Computed values

compound, space group, case, method, result, experiment
Ag8Au2CaK, #47, -, r2SCAN, "electrical resistivity due to phonon scattering at 300 K in the direction of highest conductivity, calculated with r²SCAN 5.46 uOhm cm; resistivity anisotropy ρ_max/ρ_min (r2SCAN) 2.68; r2SCAN electron-phonon resistivity at 77 K in the Ziman approximation 2.07 uOhm cm; r2SCAN relative temperature coefficient of the electron-phonon resistivity, d(ln ρ)/dT, at 300 K 0.341 % per K; τ_Drude (300 K, r2SCAN) 15.2 fs; Drude plasma frequency calculated with r2SCAN 5.89 eV", -
Bi5O15V3, #1, -, r2SCAN+U, ρ_calc 7.14 g/cm^3; ΔE vs. competing phases 37 meV per atom, -
Ba2HfO6Ta, #225, -, r2SCAN, modulus of elasticity in shear 99 GPa; Young's modulus (Y) 252 GPa, -
InLaSe2, #227, -, r2SCAN+rVV10, theoretical Eg 1.04 eV, -
CaCu6O8, #225, -, "Meep, on r2SCAN", wire grid polarizer contrast ratio at 248 nm 11.2 dB; WGP transmittance at 248 nm 58 %, -
Cl5Ga3O (011), #14, -, r2SCAN+rVV10, surface formation energy 0.12 J m-2, -
Ca2Sc4Se5Si, #10, -, "r2SCAN, from the optical spectrum", Drude plasma energy ħω_p 2.91 eV, -
ordered BeSn0.5Si0.5P2, #82, -, HSE06, theoretical min. direct gap 1.91 eV, -
Nb3O6Ti, #148, temperature: 300, r2SCAN, "phonon thermal conductivity κph in the direction where it is highest, from the Boltzmann equation with r2SCAN at 300 K 13.49 W/mK; Tr(κL)/3 of the isotopically pure material at 300 K (BTE, r2SCAN functional) 12.13 W/mK; four-phonon (4ph) share of scattering among the phonons responsible for heat transport at 300 K from the Peierls–Boltzmann equation in r2SCAN 2.6 %; phonon MFP at 50% of cumulative κL at 300 K from the Boltzmann transport equation with r2SCAN 105.0 nm; κ_lat along the a axis at 300 K from the phonon Boltzmann equation in r2SCAN 11.42 W/mK; lattice thermal cond. κ_latt ∥ b (T = 300 K, r2SCAN, Boltzmann eq.) 11.42 W/mK", -
Al5CsMg5Te14Zn, #1, -, r2SCAN, magnetic moment 0.00 μB per atom, -
Bi4Pd, #229, -, r2SCAN+rVV10, modulus of elasticity in shear 11 GPa; Young's modulus (Y) 32 GPa, -
La4LuPb3Ge, C2/m, -, r2SCAN, formation energy -0.82 eV atom⁻¹, -
beta-lutetium borate, -, -, r2SCAN, electronic contribution to the dielectric constant 3.26; wavenumber of the lowest optical phonon at the Γ point 104 cm^-1; maximum phonon frequency ω_max at Γ (with NAC) 1376 cm^-1, -
As3Cs2NaO9, #198, -, r2SCAN, theoretical Eg 4.23 eV, -
Be2Ge2Ti3, #71, spin-orbit: if heavy, r2SCAN, "minimum over directions of the phonon-limited resistivity ρ at 300 K (r2SCAN, with SOC correction if any) 23.83 uOhm cm; ratio of worst-direction to best-direction resistivity in r2SCAN, after any SOC correction 1.47; electrical resistivity due to phonon scattering at 77 K in the Ziman approximation, using r2SCAN with any correction for spin-orbit interaction 2.74 uOhm cm; temperature coefficient of the phonon-limited resistivity at 300 K (r2SCAN, with any spin-orbit correction) 0.409 % per K; electron mean free time in the Drude model at 300 K 14.8 fs; Drude plasma frequency calculated with r2SCAN 3.44 eV", -
Si2Te, #63, -, r2SCAN+D4, modulus of elasticity in shear 21 GPa; Young's modulus (Y) 52 GPa, -
Na5S4V, #61, -, HSE06, theoretical min. direct gap 2.82 eV; ρ_calc 1.99 g/cm^3; ΔE vs. competing phases 31 meV per atom, -
CuGa, #187, -, r2SCAN+rVV10, bulk modulus K 120 GPa, -
KAuS, Pnma, -, "G₀W₀@r2SCAN, before the exciton", one-shot GW bandgap before subtracting the exciton binding energy 3.71 eV, -
ordered AgTa0.5Nb0.5O3, #146, -, r2SCAN, modulus of elasticity in shear 44 GPa; Young's modulus (Y) 120 GPa, -
scheelite-type strontium molybdate, -, -, r2SCAN, ρ_calc 4.69 g/cm^3; ΔE vs. competing phases -256 meV per atom; E_coh 5.90 eV atom⁻¹, density = 4.662 g/cm³ (scheelite)
ClF11H24N12Zn12, #8, -, r2SCAN, atomic volume 12.5 Å3/atom, -
P2RhRu2SiTi3, #38, -, r2SCAN+rVV10, bulk modulus K 230 GPa, -
Cu2S3SiTeZn, #8, -, Boltzmann equation in r2SCAN, "fraction of the phonon thermal conductivity carried by interband tunneling at 300 K (r2SCAN BTE) 1.70 %; κL,max/κL,min at 300 K (r2SCAN, BTE) 1.27; worst-direction phonon thermal conductivity kph at 300 K (Boltzmann transport, r2SCAN) 5.11 W/mK; mean relative phonon linewidth at 300 K (BTE, r2SCAN) 2.92 %; lattice thermal conductivity (κxx + κyy + κzz)/3 at 300 K (r2SCAN, BTE) 5.65 W/mK", -